Simulation summary

## gallium zinc oxide (amorphous, 1 Ga per 1 Zn), O atom (of a hydroxyl; neighbours Ga at 1.90 Å (which has 4 O), Zn at 2.14 Å (4 O), Zn at 2.33 Å (4 O); H at 0.989 Å; 0.99 Å from the defect) at interstitial H (charge +1; as a hydroxyl; nearest metals Ga at 2.4 Å, Ga at 2.6 Å, Zn at 2.6 Å, Zn at 2.6 Å and Zn at 2.6 Å), broadening = 1 eV, energy calibrated to expt. ZnO peak
LAK with a full core hole on r²SCAN geometries results
remark: such values missed their lab check; a learned potential made the glass; includes a lasting rearrangement of the glass
onset of the O K-edge absorption (where the cross-section reaches 0.25 Mb): 533.70 eV
centroid of the O K-edge absorption (over 528 to 548 eV): 539.52 eV
peak energy of the O K-edge absorption (the only peak): 538.4 eV

## the aqueous cleavage of the Si-O bond of Si(OSiH3)3-OSiH3 (a cluster model of SiO2) by HF with H3PO4, 3 further explicit waters, etchant at 1 mol/L, its parts already together, associative path
B3LYP-D4/C-PCM results
remark: this method missed its lab check
Gibbs energy rise at 25 °C (between the two points that set ωB97M-V's barrier): 76.8 kJ/mol

## H interstitial in amorphous In-Ga-Zn-O (In:Ga:Zn = 10:1:1), independent structural model 2 with 177 atoms
HSE06 results
remark: a learned potential made the glass; the activation energy is too high, to judge by measurements
long-range migration barrier from the deepest site (charge +1): 1.50 eV

## amorphous In-Zn oxide (In:Zn = 1:5), O atom (neighbours Zn at 1.98 Å (which has 4 O), Zn at 2.00 Å (4 O), In at 2.08 Å (5 O), In at 2.29 Å (6 O)), defect-free, quenched sample 5, 1 eV broadening, energy scale calibrated to ZnO's measured peak
r²SCAN with half a core hole results
remark: such values missed their lab check; a learned potential made the glass
onset of the O K-edge absorption (where the cross-section reaches 0.25 Mb): 531.49 eV
centroid of the O K-edge absorption (over 528 to 548 eV): 538.57 eV
peak energy of the O K-edge absorption (1st of 2 peaks): 533.7 eV
peak energy of the O K-edge absorption (2nd of 2 peaks): 537.5 eV

## α-Ga2O3 (R-3c) with Ce on 6.25% of the Ga sites (2.6×10²¹ cm⁻³), periodic array of neutral dopants, at the undoped r2SCAN lattice, no spin-orbit coupling
TASK on r²SCAN geometries results
remark: not checked against measurements; dopant states pin the Fermi level, so the carrier count is an estimate
band velocity relative to the undoped band's (corrected for the array's band folding, conduction band, at the level that one electron per dopant would reach): 0.92
spectral weight kept by the unfolded band (conduction band, at the level that one electron per dopant would reach): 68 %
share of the band on Ce (conduction band, at the level that one electron per dopant would reach): 14 %
share of the band on the replaced atom before doping (conduction band, at the level that one electron per dopant would reach): 3.3 %

## F-43m ZnTe containing 2.8×10²⁰ cm⁻³ of Cl_Te defects (1.56% of Te sites), non-SOC calculation, ordered array of charge-neutral dopants, undoped r2SCAN+rVV10 cell parameters
r2SCAN results
remark: the same calculation in HSE06 missed its lab check
computed change in the band gap (undoped host with as many electrons in jellium): -0.004 eV

## fluorinated monoclinic HfO2(-111), with 18.3 F per nm², C atom (bonded to 3 H and N; one of 3 alike) of intact adsorbed NMe3, coverage 0.76 per nm²
r²SCAN+rVV10 results
remark: the surface is metastable, as it has a lower form; a bond of the surface opens
shortest bond length C-H: 1.08 Å
longest bond length C-H: 1.09 Å
bond length C-N: 1.49 Å
height above the adsorbate-free surface's top heavy atom: 1.2 Å

## gallium zinc oxide (amorphous, 1 Ga per 2 Zn), Zn atom (bonded to 4 O; 3.62 Å from the defect) at interstitial H (charge -1; as H on metal; nearest metals Zn at 1.6 Å, Ga at 2.9 Å, Zn at 3.0 Å, Zn at 3.2 Å and Ga at 3.4 Å)
r2SCAN results
remark: not checked against measurements; a learned potential made the glass; usually not the lowest form at this charge; without the cell's charged background, about 0.2 eV higher per unit of positive charge; with the core hole its sign may differ
initial-state Zn 1s binding-energy shift (relative to its element's mean in the defect-free film): -0.06 eV
initial-state Zn 1s binding-energy shift (relative to the same atom without the defect): -0.04 eV

## exchange reaction ScHCl<sub>2</sub>(g) + SiH<sub>4</sub>(g) → ScH<sub>2</sub>Cl(g) + SiH<sub>3</sub>Cl(g)
collision-limit rate theory on ωB97M-V//ωB97X-D3(BJ) results
remark: not checked against measurements; no saddle was found, and the real rate may be far lower
log10 of an upper bound on the rate constant in cm³ molecule⁻¹ s⁻¹ (100 °C, high-pressure limit): -27.9
log10 of an upper bound on the rate constant in cm³ molecule⁻¹ s⁻¹ (200 °C, high-pressure limit): -23.7
log10 of an upper bound on the rate constant in cm³ molecule⁻¹ s⁻¹ (300 °C, high-pressure limit): -21.0
log10 of an upper bound on the rate constant in cm³ molecule⁻¹ s⁻¹ (400 °C, high-pressure limit): -19.1

## Pca2₁ ZrO<sub>2</sub> with 12.5% Ti on the cation sites, film orientation (001), biaxial strain +2%, one Zr<sub>28</sub>Ti<sub>4</sub>O<sub>64</sub> SQS, switching path: uniform, via Pbcm, oxygen through the cation planes
LDA results
remark: not checked against measurements
switching barrier: 114.3 meV per formula unit
energy of the reversed state relative to the start, with the dopants left in place: 1.1 meV per formula unit
spontaneous polarization (half the charge switched along c): 75.5 μC/cm²

## solid Al(C5H7O3)3 (C5H7O3 has SMILES COC(=O)C=C(C)[O-]), 2 formula units per primitive cell of the P-1 molecular crystal
r²SCAN-D4//rev-vdW-DF2 results
remark: the same calculation in rev-vdW-DF2 missed its lab check on differences between like compounds; melting and decomposition are ignored; this method overstates metal-organics' vapor pressures, on average over tenfold
log10 of the vapor pressure in Pa (25 °C): -2.2
log10 of the vapor pressure in Pa (75 °C): 1.0
log10 of the vapor pressure in Pa (125 °C): 3.4
log10 of the vapor pressure in Pa (175 °C): 5.2

## zinc-blende AlP in F-43m, Er on Al's site, with the pure elements as reservoirs
r²SCAN with HSE06 band edges results
remark: the guest's 4f shell is frozen; not checked against measurements
formation energy with Fermi level in mid gap: 0.01 eV
most stable charge with Fermi level in mid gap: 0.00 e

## B1 magnesium oxide, v<sub>O</sub>-Al<sub>Mg</sub>, charge +1, atom: O with 1 Al at 1.94 Å and 5 Mg at 2.12 to 2.26 Å, 1.9 Å from the defect
r2SCAN results
Bader charge of O (ground state): -1.68 e
change in the Bader charge of O (from the perfect crystal): -0.01 e

## substitutional H on an O site in amorphous indium tungsten oxide (In/W = 5/1), avg. over sites
DD-PBE0 + transition-state theory with r²SCAN prefactors results
remark: a learned potential made the glass; not checked against measurements; in r2SCAN it would probably ionise first at some sites
log10 of the lowest-barrier hop's rate per second (charge +1, from H on metal to a hydroxyl, at 100 °C): -1.8
log10 of the lowest-barrier hop's rate per second (charge +1, from H on metal to a hydroxyl, at 250 °C): 2.4
log10 of the lowest-barrier hop's rate per second (charge +1, from H on metal to a hydroxyl, at 400 °C): 4.8

## hydroxylated (0001) slab of hexagonal La<sub>2</sub>O<sub>3</sub> bearing 10.0 OH per square nanometer of surface, reaction O-H* + WF6 → O-WF5* + HF (first ligand exchange), surface supercell of 1.20 nm²
r²SCAN+rVV10 results
remark: other bonds change too
Bader charge of the reacting H atom at the transition state: 0.66 e
Bader charge of the reacting W atom at the transition state: 3.31 e
Bader charge of the reacting F atom at the transition state: -0.72 e

## HfZrO<sub>4</sub> (HZO) in Pc, W<sub>Hf</sub>-Al<sub>Hf</sub>, polar orthorhombic phase, Hf and Zr in alternate (001) planes, charge -2, spin 3/2, about C1 symmetry, nucleus: Hf with 7 O at 2.03 to 2.27 Å, 3.41 Å from the atom with the most spin
DD-PBE0 on HSE06 geometries results
remark: hardly checked against measurements for such a metal; the isotropic part lacks core polarization
isotropic ¹⁷⁷Hf hyperfine coupling a: 5.35 MHz
axial ¹⁷⁷Hf hyperfine coupling b (A∥ = a + 2b): 0.22 MHz